orthorhombic Mn$_3$Al$_2$B$_2$ (Cmmm), in the ferromagnetic phase by DFT (PBEsol) → energy of formation -0.45 eV per atom
hexagonal LaCdGa (P6$_3$/mmc) by r2SCAN+D3(BJ) → theoretical band gap 0.00 eV
monoclinic C$_2$N$_2$O$_6$S$_2$ (C2/c), P = 4.5 GPa by PET-OMat-S+D3(BJ) (machine-learned potential) (remark: without LO-TO splitting) → top optical phonon 1710 cm⁻¹
monoclinic C$_3$H$_6$S (P2$_1$/c), P = 1.5 GPa by rVV10 (remark: doubtful) → lattice constant a 9.665 Å, lattice constant b 3.872 Å
cubic LaCu$_3$O$_4$ (Pm-3n), P = 12 GPa by r2SCAN+D3(BJ)-ATM → density of states within about 0.4 eV of the Fermi level 0.383 states/eV per atom
orthorhombic Fe$_3$PtPd$_2$Ni$_2$ (Amm2), (010) in-plane biaxial strain of -0.5% by DFT (PBEsol) → longest distance from Fe to its first shell of neighbours 2.722 Å
hexagonal gold monosulfide (AuS) (P6$_3$/mmc) by PBEsol+D3(BJ) → energy of formation 0.17 eV per atom
orthorhombic Li$_3$Sc$_3$Pd$_2$PtSi$_3$ (Imm2) by r2SCAN meta-GGA → lattice constant a 4.369 Å, lattice constant b 13.11 Å, lattice constant c 6.184 Å, density 6.074 g/cm³, mean distance to the nearest neighbour 2.662 Å